Simulation summary

At the MS1 level, the Ni2Si(100) surface (P4/nmm, #129) (film thickness 5.1 Å) shows a D(E) averaged from about 0.2 eV below to about 0.2 eV above E_F of 0.403 states/eV per atom.